Calculated properties

chalcopyrite zinc tin phosphide (space group I$\bar{4}$2d, No. 122), Bi-on-Sn substitution, on 1 of 8 sublattice sites; PBEsol (remark: doubtful); net μ$_{spin}$ per cell: 0.090 μ_B; maximum local spin moment: 0.008 μ_B
SiCO$_{4}$ (space group P2, No. 3), neutral Si monovacancy (site 2 of 2), 36 atoms per supercell; r²SCAN; net μ$_{spin}$ per cell: 4 μ_B; maximum local spin moment: 0.632 μ_B